Formula & Space group & System & Method & Remark & Result \\
\hline
NiNbAl2 & P4/mmm & - & r2SCAN+rVV10 & - & resistivity–mean free path product in the basal plane 11.95 10⁻¹⁶ Ω m²; (ρλ)_c 10.53 10⁻¹⁶ Ω m² \\
MoAs & P-6m2 & - & optB86b-vdW & - & resistivity–mean free path product in the basal plane 13.87 10⁻¹⁶ Ω m²; (ρλ)_c 10.50 10⁻¹⁶ Ω m² \\
Ta4CN & I-4m2 & - & PBEsol & - & resistivity–mean free path product in the basal plane 8.912 10⁻¹⁶ Ω m²; (ρλ)_c 25.57 10⁻¹⁶ Ω m²; Voigt-Reuss-Hill Poisson ratio ν_VRH 0.349; isotropic aggregate VP 4.715 km s⁻¹; transverse sound velocity vt of the polycrystalline aggregate 2.270 km s⁻¹; θD from the mean sound velocity 319.7 K \\
Y2PdGa & P4/mmm & - & r²SCAN & - & resistivity–mean free path product in the basal plane 15.84 10⁻¹⁶ Ω m²; (ρλ)_c 20.79 10⁻¹⁶ Ω m² \\
CuIn2 & P4/mmm & - & PBEsol & - & resistivity–mean free path product in the basal plane 9.513 10⁻¹⁶ Ω m²; (ρλ)_c 8.303 10⁻¹⁶ Ω m² \\
TiPdPt & P63/mmc & - & PBEsol & - & resistivity–mean free path product in the basal plane 11.65 10⁻¹⁶ Ω m²; (ρλ)_c 8.333 10⁻¹⁶ Ω m²; Voigt-Reuss-Hill Poisson ratio ν_VRH 0.376; isotropic aggregate VP 4.712 km s⁻¹; transverse sound velocity vt of the polycrystalline aggregate 2.098 km s⁻¹; θD from the mean sound velocity 285.3 K \\
W4Ag & I4/mmm & - & PBEsol & - & resistivity–mean free path product in the basal plane 12.00 10⁻¹⁶ Ω m²; (ρλ)_c 10.50 10⁻¹⁶ Ω m²; Voigt-Reuss-Hill Poisson ratio ν_VRH 0.351; isotropic aggregate VP 4.538 km s⁻¹; transverse sound velocity vt of the polycrystalline aggregate 2.171 km s⁻¹; θD from the mean sound velocity 288.7 K \\
Ti2WIn & P4/mmm & - & r²SCAN & - & resistivity–mean free path product in the basal plane 15.16 10⁻¹⁶ Ω m²; (ρλ)_c 14.43 10⁻¹⁶ Ω m² \\
BaMgPt2Si & I-4m2 & - & PBEsol & - & resistivity–mean free path product in the basal plane 10.54 10⁻¹⁶ Ω m²; (ρλ)_c 26.01 10⁻¹⁶ Ω m²; Voigt-Reuss-Hill Poisson ratio ν_VRH 0.388; isotropic aggregate VP 3.576 km s⁻¹; transverse sound velocity vt of the polycrystalline aggregate 1.531 km s⁻¹; θD from the mean sound velocity 188.1 K \\
TaRu3 & I4/mmm & - & r²SCAN & - & resistivity–mean free path product in the basal plane 5.947 10⁻¹⁶ Ω m²; (ρλ)_c 5.750 10⁻¹⁶ Ω m² \\
TiCu2Sn & P4/mmm & - & PBEsol & - & resistivity–mean free path product in the basal plane 12.07 10⁻¹⁶ Ω m²; (ρλ)_c 8.595 10⁻¹⁶ Ω m² \\
PtAg5 & P-6m2 & - & PBEsol & - & resistivity–mean free path product in the basal plane 7.636 10⁻¹⁶ Ω m²; (ρλ)_c 15.32 10⁻¹⁶ Ω m²; Voigt-Reuss-Hill Poisson ratio ν_VRH 0.351; isotropic aggregate VP 4.044 km s⁻¹; transverse sound velocity vt of the polycrystalline aggregate 1.936 km s⁻¹; θD from the mean sound velocity 255.9 K \\
TaSi & I41/amd & using the TaAl cell parameters & PBEsol & - & resistivity–mean free path product in the basal plane 8.245 10⁻¹⁶ Ω m²; (ρλ)_c 8.186 10⁻¹⁶ Ω m² \\
delta′-NbN & P63/mmc & +0.8% uniaxial strain along [0001] & r²SCAN & - & resistivity–mean free path product in the basal plane 30.44 10⁻¹⁶ Ω m²; (ρλ)_c 21.50 10⁻¹⁶ Ω m²; strain energy Es 1.254 meV/atom; applied uniaxial stress (σ > 0 for tension) 4.861 GPa \\
SrCaLa2Rh & P4/mmm & - & PBEsol & - & resistivity–mean free path product in the basal plane 20.53 10⁻¹⁶ Ω m²; (ρλ)_c 28.84 10⁻¹⁶ Ω m²; Voigt-Reuss-Hill Poisson ratio ν_VRH 0.290; isotropic aggregate VP 3.516 km s⁻¹; transverse sound velocity vt of the polycrystalline aggregate 1.911 km s⁻¹; θD from the mean sound velocity 192.1 K \\
VPd2Ag & P4/mmm & - & r²SCAN & - & resistivity–mean free path product in the basal plane 7.020 10⁻¹⁶ Ω m²; (ρλ)_c 11.91 10⁻¹⁶ Ω m² \\
NiAs-type TiAs & P63/mmc & - & PBEsol & - & resistivity–mean free path product in the basal plane 17.25 10⁻¹⁶ Ω m²; (ρλ)_c 8.920 10⁻¹⁶ Ω m² \\
B2 RuAl & Pm-3m & -1.2% uniaxial strain along [001] & r2SCAN+SOC & - & resistivity–mean free path product in the basal plane 5.740 10⁻¹⁶ Ω m²; (ρλ)_c 5.515 10⁻¹⁶ Ω m²; strain energy Es 1.573 meV/atom; applied uniaxial stress (σ > 0 for tension) -3.144 GPa \\
TaAu & P4/mmm & using the TaPt cell parameters & PBEsol & - & resistivity–mean free path product in the basal plane 5.471 10⁻¹⁶ Ω m²; (ρλ)_c 12.99 10⁻¹⁶ Ω m² \\
Ti4Cu & I4/mmm & - & PBEsol & - & resistivity–mean free path product in the basal plane 11.62 10⁻¹⁶ Ω m²; (ρλ)_c 18.04 10⁻¹⁶ Ω m²; Voigt-Reuss-Hill Poisson ratio ν_VRH 0.324; isotropic aggregate VP 5.867 km s⁻¹; transverse sound velocity vt of the polycrystalline aggregate 2.994 km s⁻¹; θD from the mean sound velocity 400.3 K \\
TiVC2 & R-3m & - & PBEsol & - & resistivity–mean free path product in the basal plane 10.76 10⁻¹⁶ Ω m²; (ρλ)_c 9.789 10⁻¹⁶ Ω m² \\
AlIrZn2 & I-4m2 & - & r²SCAN & - & resistivity–mean free path product in the basal plane 11.64 10⁻¹⁶ Ω m²; (ρλ)_c 20.43 10⁻¹⁶ Ω m² \\
Sr2Al3Zn & R-3m & - & r²SCAN & doubtful & resistivity–mean free path product in the basal plane 11.61 10⁻¹⁶ Ω m² \\
LaRu2Sb2 & I4/mmm & - & PBEsol & - & resistivity–mean free path product in the basal plane 27.82 10⁻¹⁶ Ω m²; (ρλ)_c 11.20 10⁻¹⁶ Ω m²; Voigt-Reuss-Hill Poisson ratio ν_VRH 0.305; isotropic aggregate VP 4.649 km s⁻¹; transverse sound velocity vt of the polycrystalline aggregate 2.464 km s⁻¹; θD from the mean sound velocity 295.2 K \\